Calculated properties

At the PET-OMat-S+D3(BJ) (machine-learned potential) level, yttrium indium nitride (Y3InN4) in R-3m, rhombohedral (+1.2% (0001) biaxial strain) shows an energy relative to the unstrained cell of 4.481 meV/atom and a mean in-plane stress, positive in tension of 4.231 GPa.
According to PET-OMAD-S (machine-learned potential), a 2D sheet of SnGeBi4Te8 (+1% uniaxial strain along the shortest lattice vector) has an energy relative to the unstrained cell of 0.408 meV/atom and a uniaxial stress, positive in tension of 0.554 N/m.